DFT results

crystal & space group & theory & remark & result \\
\hline
K$_{5}$PuO$_{6}$ & #12 & r2SCAN+U & - & cell volume per atom 18 Å^3/atom \\
Pd$_{3}$AuSb$_{8}$ & #148 & DFT-r2SCAN & - & interband ε$_{2}$ at 3 eV 19; interband ε$_{2}$ at 5 eV 6.0 \\
SrLa14Y & P4/mmm & DFT-r2SCAN & metallic, and in good metals electrons carry most of the heat & bulk/shear modulus ratio 1.51; v$_{l}$ 2.74 km/s; transverse sound velocity 1.62 km/s; average acoustic velocity 1.80 km/s; T$_{D}$ 158 K; minimum lattice thermal conductivity 0.29 W/m-K \\
Sc$_{5}$Ni$_{4}$Cu & #123 & DFT-r2SCAN & - & EFG tensor eigenvalue V$_{zz}$ for Cu 0.46 ×10²¹ V/m²; η$_{Q}$(Cu) 0.00; absolute value of the nuclear quadrupole coupling constant of copper 2.44 MHz; frequency of the uppermost Cu NQR line 1.22 MHz \\
Ag$_{2}$HfTe$_{3}$ & #11 & r2SCAN+rVV10 & - & hole DOS effective mass 2.5 m₀; effective valence band density of states (300 K) 9.7e+19 per cm³; energy spacing of the two uppermost valence bands 0.31 eV \\
SrY & #129 & DFT-r2SCAN & - & ⟨V$_{Bader}$⟩(Sr) 36.2 Å^3; ⟨V$_{Bader}$⟩(Y) 48.4 Å^3 \\
ZnAlAsS & #160 & DFT-r2SCAN & - & elastic modulus c$_{11}$ 135 GPa; elastic modulus c$_{12}$ 46.6 GPa; elastic modulus c$_{13}$ 39.1 GPa; elastic modulus c$_{33}$ 149 GPa; elastic modulus c$_{44}$ 35.3 GPa; elastic modulus c$_{14}$ -13.0 GPa \\
Y$_{6}$PtAs$_{2}$S$_{3}$ & #12 & DFT-r2SCAN & - & optical dielectric constant (real part, 633 nm) 0.96; imaginary part of the dielectric function at 633 nm 5.0 \\
PrPdZn & #189 & DFT-r2SCAN & - & formation energy per atom -0.7 eV/atom \\
Zr$_{4}$AuZnC$_{2}$ & #187 & DFT-r2SCAN & - & optical dielectric constant (real part, 633 nm) 1.7; imaginary part of the dielectric function at 633 nm 8.0 \\
C$_{12}$H$_{10}$Cl$_{2}$N$_{2}$ & #14 & r2SCAN+rVV10 & - & conduction-band density-of-states effective mass 6.9 m₀; effective density of states for electrons at T = 300 K 4.5e+20 per cm³; energy distance from the lowest conduction band to the next 0.00 eV; m$_{h}$* 4.9 m₀; hole DOS effective mass 4.4 m₀; effective valence band density of states (300 K) 2.3e+20 per cm³ \\
C$_{7}$H$_{5}$NdO$_{7}$S & #2 & r2SCAN+rVV10 & - & bulk modulus 47 GPa \\
C$_{22}$H$_{18}$Cu$_{4}$I$_{4}$N$_{4}$S$_{2}$ & #2 & r2SCAN+rVV10 & - & elastic modulus c$_{45}$ 3.9 GPa; elastic modulus c$_{46}$ 2.1 GPa; elastic modulus c$_{56}$ 2.6 GPa \\
HfMnAs & Pnma & DFT-r2SCAN & - & calculated band-gap energy 0.0 eV \\
Rb2CoTiS4 & Fddd & r2SCAN+rVV10 & - & formation energy per atom -1.3 eV/atom \\
C$_{30}$H$_{20}$Cl$_{2}$ & #2 & r2SCAN+rVV10 & - & effective mass of holes at an angle of 22° to [10$\bar{1}$] 1.9 m₀; effective mass of holes at an angle of 7° to [01$\bar{1}$] 4.6 m₀ \\
Sr$_{4}$Ca$_{4}$Mn$_{7}$TiO$_{24}$ & #8 & r2SCAN+U & - & ρ 5.11 g/cm³ \\
Ti$_{2}$Pd$_{5}$Cu & #139 & DFT-r2SCAN & - & worst-axis resistivity scaling figure of merit ρ$_{0}$ × λ 20.4 ×10⁻¹⁶ Ω m² \\
Y$_{8}$P$_{3}$Te$_{3}$Se & #166 & r2SCAN+rVV10 & - & Y 4d orbital occupancy per atom 2.1; P 3p orbital occupancy per atom 3.9; centroid of the occupied P 3p PDOS (E$_{F}$ = 0) -3.43 eV; Te 5s orbital occupancy per atom 1.6; centroid of the occupied Te 5s PDOS (E$_{F}$ = 0) -12.49 eV; Te 5p orbital occupancy per atom 4.6 \\
Y3RhAg & C2/m & DFT-r2SCAN & - & DOS at the Fermi level 0.79 per eV per atom \\
RbMnAlTe$_{3}$ & #63 & r2SCAN+rVV10 & - & size of the spin moment per manganese atom with spin-orbit interaction included 4.50 μB \\
Mg$_{3}$Ni$_{4}$As$_{4}$ & #71 & DFT-r2SCAN & - & spectral position of the reflectivity minimum 460 nm; reflectivity at the dip wavelength 39 % \\
Tl$_{3}$InSb$_{2}$Se$_{6}$ & #12 & r2SCAN+rVV10 & - & distance between the nearest indium and selenium atoms 2.78 Å; distance between the nearest antimony and selenium atoms 2.88 Å; distance between the nearest thallium and selenium atoms 3.22 Å \\
Tl$_{2}$AgCrI$_{6}$ & #146 & r2SCAN+U+rVV10 & - & magnetic moment on the chromium atom 3.18 μB \\
Rb$_{4}$CePm$_{3}$S$_{8}$ & #166 & r2SCAN+rVV10 & - & Bader partial charge averaged over Rb sites 0.80 e; Bader partial charge averaged over Ce sites 1.88 e; Bader partial charge averaged over Pm sites 1.96 e; Bader partial charge averaged over S sites -1.37 e \\
CsNiPdF$_{6}$ & #5 & r2SCAN+U & - & distance between the nearest nickel and fluorine atoms 1.96 Å; distance between the nearest palladium and fluorine atoms 1.97 Å; distance between the nearest cesium and fluorine atoms 2.94 Å \\
Ra2SmReO6 & Fm-3m & DFT-HSE06 & 4f levels left out & calculated band-gap energy 0.9 eV \\
ZnFe5O8 & I-4m2 & r2SCAN+U & - & Bader partial charge averaged over Zn sites 1.34 e; Bader partial charge averaged over Fe sites 1.82 e; Bader partial charge averaged over O sites -1.31 e \\
Hf$_{4}$NiPt$_{3}$ & #6 & DFT-r2SCAN & - & intraband plasma frequency 3.10 eV; rms electron group velocity at E$_{F}$ 3.23 ×10⁵ m/s; λ × ρ$_{0}$ 17.8 ×10⁻¹⁶ Ω m²; smallest intraband plasma frequency 2.83 eV; ω$_{p}$,max 3.37 eV; resistivity × MFP along the best axis 15.6 ×10⁻¹⁶ Ω m² \\
TaMoSe$_{2}$S$_{2}$ & #187 & r2SCAN+rVV10 & - & size of the spin moment per tantalum atom with spin-orbit interaction included 0.00 μB; spin contribution to the total magnetic moment with SOC 0.00 μB per formula unit \\
CeU$_{2}$O$_{6}$ & #71 & r2SCAN+U & - & magnetic moment on the cerium atom 0.43 μB; magnetic moment on the uranium atom 1.56 μB \\
C$_{6}$H$_{6}$N$_{2}$OS$_{2}$ & #4 & r2SCAN+rVV10 & - & electron effective mass m$_{e}$* along the b direction 8.8 m₀; electron effective mass m$_{e}$* at 9° from a 12 m₀ \\